Simulation summary

Within hybrid DFT (HSE06), Ga_Hf defect near the interface between amorphous HfO₂ and the amorphous In₃GaZn₂O₈ beneath it (site in the amorphous HfO₂ film, 1.4 Å off interface 1, CN = 6 (O)) (remark: one site in one model; shallow levels aren't counted) is found to have an equilibrium trap charge state with E_F at E_v of a-In₃GaZn₂O₈ of 0.00 e and a stable charge state at the CBM of amorphous In₃GaZn₂O₈ of -1 e.
interstitial O near the a-Al₂O₃/a-In₃GaZn₂O₈ interface (interface 1, depth 5.6 Å into a-Al₂O₃, CN(Al) = 1 and CN(O) = 1 for charge 0, CN(Al) = 3 for charge -2) was studied in hybrid DFT (HSE06) (remark: one site in one model; shallow levels aren't counted), where its equilibrium trap charge state with E_F at E_v of a-In₃GaZn₂O₈ equals 0.00 e and its stable charge state at the CBM of amorphous In₃GaZn₂O₈ equals -2 e.